Within r2SCAN, a neutral gallium monovacancy in GaZn2V (space group P4/mmm, tetragonal) (32 atoms/cell) is found to have an electronic DOS in a window of about ±0.4 eV centered on the Fermi energy of 0.406 states/eV per atom. A neutral zinc monovacancy (next to 4 Rh and 8 Zn) in Zn5Cu2Rh (space group C2/m, monoclinic) (32 atoms/cell) was studied in r2SCAN+D3(BJ)+SOC, where its electronic DOS in a window of about ±0.4 eV centered on the Fermi energy equals 0.273 states/eV per atom. Within HSE12s, a carbon dopant on a boron site (9-fold site) in MoV2B4 (space group Immm, orthorhombic) (1-in-20 replacement) is found to have an electronic DOS in a window of about ±0.4 eV centered on the Fermi energy of 0.321 states/eV per atom. Within SOGGA, a tantalum dopant on a hafnium site in VHf3C4 (space group Pm-3m, cubic) (1-in-12 replacement) is found to have an electronic DOS in a window of about ±0.4 eV centered on the Fermi energy of 0.337 states/eV per atom. Within HSE06, a hafnium dopant on a tungsten site in WNb4C2N3 (space group P-6m2, hexagonal) (1-in-4 replacement) is found to have an electronic DOS in a window of about ±0.4 eV centered on the Fermi energy of 0.288 states/eV per atom. An iodine dopant on a selenium site in MnNb3Se6 (space group P6_322, hexagonal) (1-in-24 replacement) was studied in PBEsol, where its electronic DOS in a window of about ±0.4 eV centered on the Fermi energy equals 0.364 states/eV per atom, its spin polarization ratio near the Fermi energy equals 47.48 %, its total spin magnetic moment of the cell equals 17.54 μ_B and its max. atomic spin moment m_s equals 3.965 μ_B. Within BEEF-vdW, NbTi3Zr3N7 (space group Cm, monoclinic) is found to have an electronic DOS in a window of about ±0.4 eV centered on the Fermi energy of 0.409 states/eV per atom. Within r2SCAN, AlB2-type YB2 (space group P6/mmm, hexagonal) is found to have an electronic DOS in a window of about ±0.4 eV centered on the Fermi energy of 0.292 states/eV per atom.